Relaxed structures from a DFT study of the reaction BH3* → BH2* + H* on Ir(111) precovered with 21.3 B per nm²

They can include metastable forms and reference structures, such as a clean host or a free molecule. Learned potentials proposed many of the starting structures, and made any amorphous part.

A slab (B22Ir96), relaxed in rev-vdW-DF2 with the first 64 atoms held:
118
Lattice="10.9144 0 0 -5.4572 9.4522 0 0 0 27.5" pbc="T T F"
Ir 1.364 0.788 6
Ir 4.093 0.788 6
Ir 6.822 0.788 6
Ir 9.55 0.788 6
Ir 0 3.151 6
Ir 2.729 3.151 6
Ir 5.457 3.151 6
Ir 8.186 3.151 6
Ir -1.364 5.514 6
Ir 1.364 5.514 6
Ir 4.093 5.514 6
Ir 6.822 5.514 6
Ir -2.729 7.877 6
Ir 0 7.877 6
Ir 2.729 7.877 6
Ir 5.457 7.877 6
Ir 0 0 8.228
Ir 2.729 0 8.228
Ir 5.457 0 8.228
Ir 8.186 0 8.228
Ir -1.364 2.363 8.228
Ir 1.364 2.363 8.228
Ir 4.093 2.363 8.228
Ir 6.822 2.363 8.228
Ir -2.729 4.726 8.228
Ir 0 4.726 8.228
Ir 2.729 4.726 8.228
Ir 5.457 4.726 8.228
Ir -4.093 7.089 8.228
Ir -1.364 7.089 8.228
Ir 1.364 7.089 8.228
Ir 4.093 7.089 8.228
Ir 0 1.575 10.456
Ir 2.729 1.575 10.456
Ir 5.457 1.575 10.456
Ir 8.186 1.575 10.456
Ir -1.364 3.938 10.456
Ir 1.364 3.938 10.456
Ir 4.093 3.938 10.456
Ir 6.822 3.938 10.456
Ir -2.729 6.301 10.456
Ir 0 6.301 10.456
Ir 2.729 6.301 10.456
Ir 5.457 6.301 10.456
Ir -4.093 8.665 10.456
Ir -1.364 8.665 10.456
Ir 1.364 8.665 10.456
Ir 4.093 8.665 10.456
Ir 1.364 0.788 12.684
Ir 4.093 0.788 12.684
Ir 6.822 0.788 12.684
Ir 9.55 0.788 12.684
Ir 0 3.151 12.684
Ir 2.729 3.151 12.684
Ir 5.457 3.151 12.684
Ir 8.186 3.151 12.684
Ir -1.364 5.514 12.684
Ir 1.364 5.514 12.684
Ir 4.093 5.514 12.684
Ir 6.822 5.514 12.684
Ir -2.729 7.877 12.684
Ir 0 7.877 12.684
Ir 2.729 7.877 12.684
Ir 5.457 7.877 12.684
Ir 2.741 0.007 14.868
Ir -1.342 2.372 14.884
Ir 1.373 2.382 14.894
Ir 4.094 2.36 14.929
Ir 6.823 2.369 14.912
Ir -0.001 4.739 14.867
Ir 2.73 4.708 14.932
Ir 5.458 4.74 14.874
Ir 8.181 4.715 14.922
Ir -1.383 7.066 14.915
Ir 1.365 7.09 14.915
Ir 6.822 7.052 14.855
Ir 2.73 9.448 14.934
Ir 5.447 9.448 14.883
Ir 0.005 9.451 14.9
Ir 4.078 7.075 14.968
B 8.209 3.626 16.65
Ir -4.062 8.672 17.016
Ir 0.08 1.516 17.092
Ir -0.062 6.287 17.125
Ir -1.374 8.642 17.088
Ir 5.485 1.495 17.163
Ir 8.248 1.558 17.248
Ir 1.203 3.889 17.16
Ir 4.381 3.865 17.164
Ir -2.744 6.254 17.201
Ir 5.473 6.356 17.178
Ir 1.4 8.613 17.243
Ir 4.136 8.646 17.248
Ir 2.823 6.219 17.286
Ir 2.79 1.582 17.412
Ir -1.264 3.767 18.313
B 2.754 3.391 18.423
Ir 6.917 3.701 18.411
B 1.33 6.77 18.663
B -4.004 7.424 18.655
B 9.798 1.812 18.809
B 10.696 0.291 18.921
B 6.799 1.705 18.895
B 1.977 4.96 18.923
B 5.217 4.951 18.879
B 5.785 0.344 18.952
B 8.956 0.286 19.049
B 3.628 4.832 18.996
B 0.328 5.168 19.016
B 6.694 5.841 19.016
B -2.434 9.376 19.005
B -4.1 9.22 19.169
B -2.678 5.107 19.287
B -0.339 6.981 19.305
B -0.927 8.646 19.26
B 7.387 0.043 19.535
B 0.815 8.251 19.491
B -1.183 5.554 19.624
